First-principles data

Crystal & Symmetry & Case & Theory & Volume [A^3/atom] \\
\hline
PbCa$_3$S$_4$ & P4/mmm, No. 123 & external pressure of 2 GPa & PET-OMAD-S (machine-learned potential) & 22.6 \\
Ga2NSb & Pmc21 & - & PET-OMat-S (machine-learned potential) & 19.3 \\
Rh2CdIn & P4/mmm & - & AM05 & 16.2 \\
3R-MoSe2 & R3m & +2.4% biaxial strain in the (0001) plane & DFT (LDA) & 19.9 \\